Crystal, Symmetry, System, Method, Remark, "Base-10 logarithm of the mass-action constant for pair formation at 100 °C (dilute solution, concentrations per host atom)", "Base-10 logarithm of the mass-action constant for pair formation at 400 °C (dilute solution, concentrations per host atom)"
Cu, Fm-3m, "W-H pair (W on Cu's site and interstitial H), 108-site supercell", PBEsol on rescaled r2SCAN geometries, "not checked against measurements; only an order of magnitude, with no vibrational entropy", 2.5, 2.0
cubic Al, Fm-3m, "Ru_Al-H_i pair, supercell with 108 lattice sites", PBEsol on rescaled r2SCAN geometries, "not checked against measurements; takes r2SCAN's k-mesh correction, which is too large for this functional; only an order of magnitude, with no vibrational entropy", 1.9, 1.6